Calculated properties

* fluorinated monoclinic HfO₂(001) surface with 7.6 bridging fluorine atoms per square nanometre, recoil ejection of O from the surface, O recoil at polar 25° from the outward normal, random open azimuth, O 0.21 Å below the topmost atom with 2 bonds to surface Hf atoms, 1.06 nm² slab cell, 0 K: r²SCAN molecular dynamics (remark: not checked against measurements) estimated final outward KE of ejected O following a recoil of 13.11 eV 0.22 eV, estimated final outward KE of ejected O following a recoil of 13.9 eV 0.90 eV, estimated final outward KE of ejected O following a recoil of 15.45 eV 2.15 eV